First-principles data

r2SCAN+rVV10 run on Ra2GaGeN (space group P2_1/m, No. 11) finished: electron effective mass m_e* along the b direction = 0.30 m0, electron effective mass along [101] = 0.44 m0, electron m* at 16° relative to [10−1] = 0.92 m0
r2SCAN+rVV10 run on Ba6Nb5S17 (space group P1, No. 1) finished: electron m* at 16° relative to [101] = 1.4 m0, electron m* at 9° relative to [10−1] = 3.2 m0, conduction-band effective mass at 11° to the b direction = 4.8 m0
r²SCAN run on Na3H2At (space group I4/mmm) finished: m_e* (∥ ab) = 0.43 m0, electron mass parallel to the c-axis = 0.53 m0
r²SCAN run on BaAgF5 (space group P-1, No. 2) finished: electron m* at 4° relative to [10−1] = 7.8 m0, electron m* at 26° relative to [111] = 21 m0
r²SCAN run on Sc2PdPtSb2 (space group Pm, No. 6) finished: electron mass in a direction 15° away from the perpendicular to the b–c plane = 0.72 m0, electron effective mass m_e* along the b direction = 1.3 m0, electron effective mass along a direction 15° from [001] = 1.4 m0
r²SCAN run on K3(CO3)F (space group R-3c) finished: m_e* (∥ ab) = 0.62 m0, electron mass parallel to the c-axis = 0.54 m0
r2SCAN+rVV10 run on C32H37BrO5 (space group P1, No. 1) finished: effective mass of electrons at an angle of 6° to the crystallographic a axis = 8.5 m0, conduction-band effective mass at 22° to the b direction = 38 m0
r2SCAN+rVV10 run on K3Tl3MgBr8 (space group R-3m, No. 166) finished: m_e* (∥ ab) = 1.2 m0, electron mass parallel to the c-axis = 0.77 m0
r²SCAN run on Ag2VO3F (space group P2_1/c, No. 14) finished: electron effective mass m_e* along the b direction = 3.7 m0, electron mass in a direction 19° away from the perpendicular to the b–c plane = 15 m0, electron effective mass along a direction 19° from [001] = 40 m0
r²SCAN run on RbKTiO3 (space group P2_1/m, No. 11) finished: electron effective mass m_e* along the b direction = 1.2 m0, effective mass of electrons at an angle of 7° to the crystallographic a axis = 3.6 m0, electron effective mass m_e* at 7° from the (001) normal = 14 m0
r2SCAN+U run on ordered W0.5Mo0.5O2 (space group Cmmm, No. 65) finished: electron m* (∥ a) = 0.34 m0, electron mass parallel to the c-axis = 0.50 m0, electron effective mass m_e* along the b direction = 30 m0
r2SCAN+U run on Hf2MoO6 (space group P-1) finished: electron effective mass along a direction 39° from [001] = 1.6 m0, electron mass in a direction 45° away from the perpendicular to the b–c plane = 2.4 m0, electron effective mass at 21° from the normal to the ac plane = 7.9 m0
r²SCAN run on NdCuS2 (space group P21/c) finished: electron effective mass m_e* along the b direction = 0.37 m0, electron m* at 19° relative to [101] = 0.38 m0, effective mass of electrons at an angle of 20° to the crystallographic a axis = 1.2 m0
r2SCAN+rVV10 run on C6H6N2O (space group P21/c) finished: effective mass of electrons at an angle of 16° to the crystallographic a axis = 4.5 m0, electron effective mass m_e* along the b direction = 12 m0, electron effective mass m_e* at 16° from the (001) normal = 20 m0
r2SCAN+rVV10 run on K3InNp2S6 (space group C2/m, No. 12) finished: electron effective mass m_e* along the b direction = 0.22 m0, electron m* (∥ a) = 0.22 m0, out-of-plane (⊥ ab) electron effective mass m* = 20 m0
r²SCAN run on KSbBr2F4 (space group P4_2/m, No. 84) finished: m_e* (∥ ab) = 0.78 m0, electron mass parallel to the c-axis = 3.8 m0
r²SCAN run on Li3Mg(CO3)(PO4) (space group P2_1, No. 4) finished: electron m* (∥ a) = 1.2 m0, electron mass parallel to the c-axis = 1.6 m0, electron effective mass m_e* along the b direction = 4.0 m0
r²SCAN run on Ba5Ag2F12 (space group C2/m, No. 12) finished: electron effective mass m_e* along the b direction = 0.70 m0, electron m* at 4° relative to [10−1] = 0.74 m0, electron m* at 23° relative to [101] = 0.80 m0
r2SCAN+rVV10 run on Cs5AcO4 (space group C2/m, No. 12) finished: electron effective mass m_e* along the b direction = 0.42 m0, electron effective mass along a direction 6° from [001] = 0.43 m0, electron mass in a direction 6° away from the perpendicular to the b–c plane = 0.51 m0
r2SCAN+rVV10 run on C3H8ClNO2 (space group P2_1/c, No. 14) finished: electron effective mass m_e* at 4° from the (001) normal = 2.8 m0, electron effective mass m_e* along the b direction = 6.7 m0, effective mass of electrons at an angle of 4° to the crystallographic a axis = 8.7 m0
r2SCAN+rVV10 run on Na2BaGeTe4 (space group I-42m, No. 121) finished: m_e* (∥ ab) = 0.35 m0, electron mass parallel to the c-axis = 0.28 m0
r²SCAN run on NaZn3(H2AsO4)(AsO4)2 (space group C2/c) finished: effective mass of electrons at an angle of 3° to the crystallographic a axis = 0.39 m0, electron effective mass perpendicular to that direction = 0.35 m0
r²SCAN run on SrO3 (space group Aea2, No. 41) finished: electron effective mass m_e* along the b direction = 0.88 m0, electron mass parallel to the c-axis = 1.7 m0, electron m* (∥ a) = 1.7 m0
r2SCAN+U run on V5O12 (space group C2) finished: effective mass of electrons at an angle of 6° to the crystallographic a axis = 4.6 m0, electron effective mass m_e* along the b direction = 5.2 m0, electron effective mass m_e* at 6° from the (001) normal = 10 m0